Simulation summary

[optB86b-vdW] a bilayer of α-In2Se3-type In2S3 (fourfold side up) on α-In2Se3-type In2S3 (fourfold side down) midway between AbBcA BaCcB and AbBcA CbAaC stacking, at +2% biaxial strain, sites lettered from the bottom, anions in capitals (remark: not checked against measurements): relative energy ΔE (reference: AbBcA BaCcB stacking) = 26.21 meV per unit cell, interlayer separation measured between the facing planes of atoms = 2.998 angstrom